CdPb4SeTe4 (I4/mmm, tetragonal)
functional: WC
energy of formation: -0.37 eV per atom

Hf3Pt (Pm-3n, cubic), with the lattice vectors of Ti3Pt
functional: TM
density of states within about 0.2 eV of the Fermi level: 0.897 states/eV per atom

monoclinic ferrocene (C10H10Fe), P = 3 GPa
functional: GW (G0W0 from HSE06)
calculated band gap: 5.26 eV

Ba2GeZn7 (P-4m2, tetragonal)
functional: PBEsol
density of states within about 0.2 eV of the Fermi level: 0.704 states/eV per atom